DFT results

Crystal	Case	Theory	Remark	Result
Ni + Br system (two neutral atoms in free space)	lowest electronic state found, head-on collision, by centre-of-mass energy	scalar-relativistic CCSD(T)	not checked against measurements	distance of closest approach at 1000 eV 0.575 Å
Ru (0001), bare	reaction HfCpCl3 → Hf(C5H5)Cl2* + Cl* (HfCpCl3 = trichloro(cyclopentadienyl)hafnium), 1.01 nm² cell	r2SCAN+rVV10	-	dTS(Hf–Cl) of the bond cleaved in the reaction 3.08 Å; TS imaginary frequency (lower bound) 39 cm⁻¹
amorphous Al2O3 with 7.2 OH per nm²	reaction [C6H6N]* + AlMe2(OiPr) → Me* + [C6H6N]AlMe(OiPr) (AlMe2(OiPr) = isopropoxodimethylaluminium) at a full inhibitor layer of aniline (bound by aniline + OH* → C6H6N* + H2O; 4.5 per nm²), 1.11 nm² cell, gas at 10 Pa	transition-state theory on r2SCAN+rVV10	not checked against measurements; a higher saddle may lie on the way; an unconfirmed saddle; one patch of a glass that a learned potential made; the slab has a lower form; with estimated vibrations	log₁₀ of the net reaction rate per surface site (s⁻¹) at 150 °C, side reactions ignored -32.4; log₁₀ of the net reaction rate per surface site (s⁻¹) at 250 °C, side reactions ignored -27.2; log₁₀ of the net reaction rate per surface site (s⁻¹) at 350 °C, side reactions ignored -23.6
the reaction Co(acac)3* → Co(CH3C(O)CHC(CH2)O)(acac)2* + H* on Co/Si-terminated CoSi(100)	acac: acetylacetonate	harmonic transition-state theory on RPBE//rev-vdW-DF2	the reactant is unbound in this method, so this means little	log10 kf(200 °C) in s⁻¹ 2.4; log10 kf(300 °C) in s⁻¹ 4.1; log10 kf(400 °C) in s⁻¹ 5.2